Computed values

| Compound | Symmetry | System | Method | Remark | Result |
|---|---|---|---|---|---|
| barium gold arsenide BaAu<sub>4</sub>As<sub>2</sub> | - | (100)-oriented film, about 12 Å thick (on the ordered crystal's own axes) | DFT-PBEsol | - | unit-cell parameter a 6.165 angstrom; b lattice parameter 6.613 angstrom; average nearest-neighbour interatomic distance 2.601 angstrom; separation of the outermost nuclei along the surface normal 11.02 angstrom |
| Cd<sub>5</sub>S<sub>4</sub>Se | I-4 | neutral vacant S site (Va<sub>S</sub>), 30-atom cell | DFT (LDA) | - | calculated widest DOS gap near the Fermi level E<sub>F</sub> 1.374 eV; calculated highest occupied to lowest unoccupied eigenvalue gap 1.374 eV |
| RbBrF2 | R-3m | - | hybrid DFT (HSE06) | - | unit-cell parameter a 4.596 angstrom; c-axis lattice parameter 18.35 angstrom |
| PuOI | P4/nmm | sheet, 2 layers | LDA+U | doubtful | mean density of states in a window of roughly ±0.2 eV centred on E<sub>F</sub> 0.914 states/eV per atom; spin polarization near the Fermi level 100 % |